Simulation summary

1. tetragonal bismuth oxyiodide: r2SCAN+D4 mass per unit volume 7.83 g cm⁻³, decomposition energy ΔEd (compound minus competing phases) -35 meV per atom; vs experimental value: density = 7.92 g/cm³
2. MnWF5 (space group Amm2): r2SCAN+U calculated band gap 3.4 eV
3. Ca1 Ge1 H1 Ru1 (space group P4/nmm, #129): r2SCAN heat of formation -0.5 eV atom⁻¹
4. Ba2 Fe1 Ni1 O6 (space group P4/mmm, #123): r2SCAN energy change from FM to the most stable non-FM ordering 55 meV per magnetic atom
5. Na1 Nb1 Se2 (space group P63/mmc, #194): r2SCAN incompressibility 68 GPa
6. chromium(II,III) oxide (space group I41/amd, #141): r2SCAN+U mass per unit volume 5.02 g cm⁻³
7. Au2 C1 Cl1 Cs4 N1 (space group Cm, #8): HSE06 calculated band gap 2.0 eV
8. Co3 Cu1 O6 (space group R32, #155): r2SCAN+U calculated band gap 1.1 eV
9. Pt2 Si1 Y3 (space group Pnma, #62): r2SCAN cell volume per atom 22 A^3/atom
10. AgP2 (space group P21/c): a learned potential, Reuss's bound at 300 K, on a structure that the potential relaxed and DFT didn't KR (300 K, MLIP) 71.9 GPa
11. magnesium indium selenide (space group Fd-3m, #227), gap: G0W0, wavelength: 480, thickness: 500: G0W0 from r2SCAN calculated Eg (G0W0, target gap for shifting the spectrum) 2.08 eV
12. B2 H7 K1 (space group C2, #5), without spin polarization: PBE mass per unit volume 0.94 g cm⁻³, cohesive energy (E_coh) 3.17 eV atom⁻¹
13. Ag1 F5 Mg1 (space group C2/c, #15): r2SCAN magnetic moment per atom 0.0 μB per atom
14. Au4 Mg1 Pt1 (space group P-6, #174): r2SCAN heat of formation -0.3 eV atom⁻¹
15. Li2 N2 Ti1 (space group P42/nnm, #134): HSE06 calculated direct gap Eg^dir 1.26 eV, mass per unit volume 3.13 g cm⁻³, decomposition energy ΔEd (compound minus competing phases) 357 meV per atom
16. As2 Cu1 Fe1 Na1 (space group I-4m2, #119): r2SCAN calculated band gap 0.0 eV